GGA-PBE run on cubic perovskite O3RuSr finished: D(E) averaged from about 0.2 eV below to about 0.2 eV above EF = 0.503 states/eV per atom, spin polarization near the Fermi level = 1.21 %, largest local magnetic moment (spin contribution) = 0.913 μB [expt.: O3RuSr (perovskite, Pnma): ordered moment 1.4 μB (for Ru, neutron diffraction)]
SCAN run on Bi2InGaO6 (bismuth indium gallium oxide) (space group #187), at p = 1.5 GPa finished: computed band gap = 1.50 eV
GFN1-xTB (tight binding) run on RuO2 (ruthenium oxide) (space group #136) (remark: without LO-TO splitting) finished: ω_max(Γ) = 528 cm^-1 [expt.: highest zone-centre phonon 715 cm⁻¹ (rutile, B2g, highest of Raman-active modes only, Raman scattering)]
r²SCAN run on AsIn3P2 (space group #164) finished: a-axis lattice constant = 3.922 Å, c-axis length = 9.683 Å, volumetric mass density = 6.197 g cm⁻³, average distance from each atom to its closest neighbor = 2.758 Å
PBE+D3(BJ) run on LiBiBr4 (lithium bismuth bromide) (space group #12) (remark: doubtful) finished: hole effective mass (harmonic mean over directions) = 1.143 m_e
GGA-PBEsol run on tetragonal BaFe2As2 (space group I4/mmm), +3% biaxial strain in the (001) plane, other dimensions held finished: average distance from each atom to its closest neighbor = 2.543 Å, minimum distance from As to its nearest neighbors = 2.318 Å, longest As bond length in the first coordination shell = 2.318 Å
Stillinger-Weber (force field) run on CdHgSTe (space group #25), -1% (001) biaxial strain finished: average volume per atom = 28.7 Å3/atom
DFT-LDA run on Ge5Si5Sn2 (space group #156), +2% strain applied along the [11-20] axis finished: average volume per atom = 22.8 Å3/atom
GGA-PBEsol run on Ti-Cu compound TiCu (space group #187), -0.8% (0001) biaxial strain finished: out-of-plane strain ε⊥ for the (0001) orientation = 0.504 %
GGA-PBEsol run on ScGaP2 (scandium gallium phosphide) (space group #166) finished: volumetric mass density = 4.187 g cm⁻³, average distance from each atom to its closest neighbor = 2.575 Å, a-axis lattice constant = 3.648 Å, c-axis length = 18.23 Å, mean distance d_avg of the 6 nearest atoms from the P site = 2.598 Å
GGA-PBE run on CaPbSn2O6 (calcium lead tin oxide) (space group #38), at p = 8 GPa finished: a-axis lattice constant = 4.108 Å, b = 7.946 Å, c-axis length = 7.925 Å, volumetric mass density = 7.456 g cm⁻³, average distance from each atom to its closest neighbor = 2.138 Å
revPBE run on Au-Cu-In-Sn compound AuCuIn2Sn6 (space group #5) (remark: doubtful) finished: D(E) averaged from about 0.2 eV below to about 0.2 eV above EF = 0.403 states/eV per atom
Stillinger-Weber (force field) run on CdHgSe2 (cadmium mercury selenide) (space group #156), -4.5% biaxial strain parallel to (11-20), zero out-of-plane strain (remark: without LO-TO splitting) finished: ω_max(Γ) = 271 cm^-1
LAK run on Sr2TiZrS6 (space group P4/mmm) (remark: doubtful: it includes the strain energy of another functional's geometry) finished: formation energy = -1.82 eV per atom
GGA-PBE run on CoZnO2 (cobalt zinc oxide) (space group #156), +1.5% biaxial strain parallel to (0001), zero out-of-plane strain (remark: not the ground state) finished: mean Fermi speed = 1.033 10⁵ m/s, largest local magnetic moment (spin contribution) = 2.400 μB, energy relative to the unstrained structure = 3.475 meV per atom, mean in-plane stress (negative in compression) = 4.078 GPa
r2SCAN+rVV10 run on Hf3ZrSe8 (space group P-1) (remark: doubtful: it includes the strain energy of another functional's geometry) finished: formation energy = -1.56 eV per atom
PBE+D3(BJ) run on CdHgI4 (cadmium mercury iodide) (space group #115), -0.75% (001) biaxial strain finished: a-axis lattice constant = 4.367 Å, c-axis length = 12.60 Å, volumetric mass density = 5.669 g cm⁻³, average distance from each atom to its closest neighbor = 2.824 Å, minimum distance from Hg to its nearest neighbors = 2.833 Å, longest Hg bond length in the first coordination shell = 2.833 Å
GGA-PBEsol run on Mn3GaN (manganese gallium nitride) (space group #221) finished: total magnetic moment per atom = 0.57 μ_B/atom
GGA-PBEsol run on B2 MnRh finished: largest local magnetic moment (spin contribution) = 3.312 μB, direction-averaged Drude plasma frequency = 6.013 eV, direction-averaged ρλ = 7.484 10⁻¹⁶ Ω m², Poisson's ratio νH in the Hill approximation = 0.301, vL (polycrystal) = 5.846 km s⁻¹, transverse wave speed cT in a polycrystalline solid = 3.122 km s⁻¹ [expt.: MnRh (tetragonal CuAu (L1_0) type, P4/mmm): ordered moment 2.3 μB (for Mn, 77 K, neutron diffraction)]
PET-OMat-S (machine-learned potential) run on Ge3Sn2SiN8 (space group Pm) finished: average volume per atom = 13.7 Å3/atom
PBE+D3(BJ) run on VSn2S3Se3 (space group P3m1), -3.6% uniaxial strain along [1-100] finished: average volume per atom = 21.7 Å3/atom
GGA-PBE run on CrSiTe3, sheet, biaxial in-plane strain ε = +2% finished: largest local magnetic moment (spin contribution) = 3.098 μB, energy relative to the unstrained structure = 7.167 meV per atom, average in-plane stress (tensile positive) = 1.390 N/m
PET-OMat-S (machine-learned potential) run on K2TaNbO6 (potassium tantalum niobium oxide) (space group #123), -1% (001) biaxial strain finished: average volume per atom = 13.0 Å3/atom
rSCAN run on Cu3S4Sb (space group #217), lattice parameters set to Na3SbS4 values finished: computed band gap = 0.23 eV [expt.: unstrained Cu3S4Sb (famatinite, I-42m): band gap 0.74 eV (298 K)]
GGA-PBEsol run on WMoO6 (space group P4/n), +2.4% biaxial strain in the (001) plane (remark: doubtful) finished: energy relative to the unstrained structure = 4.987 meV per atom
r²SCAN run on Cd4Se3Te (space group #123) finished: D(E) averaged from about 0.2 eV below to about 0.2 eV above EF = 0.139 states/eV per atom
PBE+rVV10L run on SnWSe4 (space group P-6m2) finished: D(E) averaged from about 0.2 eV below to about 0.2 eV above EF = 0.312 states/eV per atom
GGA-PBE run on SrPtSb (strontium platinum antimonide) (space group #187), +1.5% biaxial strain parallel to (0001), zero out-of-plane strain finished: computed band gap = 0.00 eV
r²SCAN run on Fe2S3 (space group R-3c), -3% uniaxial strain along [0001] finished: average volume per atom = 13.6 Å3/atom
MACE-MPA-0+D3(BJ) (machine-learned potential) run on AgNbS3 (silver niobium sulfide) (space group #161) (remark: without LO-TO splitting) finished: ω_max(Γ) = 390 cm^-1
GGA-PBE run on Rb4Cd2CS2 (space group P4/mmm), at 1.5 GPa finished: a-axis lattice constant = 4.988 Å, c-axis length = 10.43 Å, volumetric mass density = 4.115 g cm⁻³, average distance from each atom to its closest neighbor = 2.947 Å, Rb-site bond distance averaged over the first neighbor shell = 3.505 Å
DFT-LDA run on Fe-Co-Ni compound FeCoNi2 (space group #65), lattice parameters set to FeCoPt2 values finished: total magnetic moment per atom = 1.53 μ_B/atom